First-principles data

monoclinic HfO2(001) on amorphous SiO2, Hf atom (bonded to 6 O at 2.05 to 2.25 Å; 2.2 Å from the defect's centre; 4.1 Å into the monoclinic HfO2 from the interface) at an O vacancy (charge +1; spin moment 1 μB; 5.9 Å into the monoclinic HfO2 from the interface) in a stack by PBEsol ΔSCF on HSE06 geometries (remark: atoms' shifts narrowly missed their lab check; one small model of the interface; the mean of any spin-split line; includes a move of the unpaired electrons, which photoemission may not show; the frozen core made Hf's shifts 21% too large in test molecules) -> Hf 4f XPS chemical shift from the mean line inside the monoclinic HfO2 layer of the defect-free stack -0.12 eV
gaseous Co(MeCp)(CO), name: carbonyl(methylcyclopentadienyl)cobalt by binary-encounter-Bethe (BEB) theory on G0W0 levels//ωB97X-D3(BJ) (remark: not checked against measurements) -> electron-impact ionisation rate coefficient for Maxwellian electrons at kT = 2 eV 9.3e-16 m³/s, electron-impact ionisation rate coefficient for Maxwellian electrons at kT = 3 eV 5.6e-15 m³/s, electron-impact ionisation rate coefficient for Maxwellian electrons at kT = 5 eV 3.1e-14 m³/s, electron-impact ionisation rate coefficient for Maxwellian electrons at kT = 10 eV 1.5e-13 m³/s
otherwise bare AlN(10-10), reaction NH2* + H* → NH* + H2(g) (elimination from an adsorbed fragment; the group's H leaves with the other site's H) at two bonded surface atoms (Al-NH2 and N-H), lateral cell area of 1.23 nm² by HSE06-D3(BJ)//r2SCAN+rVV10 (remark: not checked against measurements; a structure isn't fully relaxed; the surface rearranged as it relaxed) -> activation energy from the start of the reaction path 6.01 eV
polar orthorhombic hafnia (Pca21), Zr substituting for Hf complexed with Ti substituting for Hf, charge -1, spin 1/2, about C1 symmetry, nucleus: Ti with 7 O at 2.03 to 2.39 Å, part of the defect and with the most spin by DD-PBE0 on HSE06 geometries (remark: the electron may be partly the host's own) -> Voronoi spin population of the atom 0.905 electrons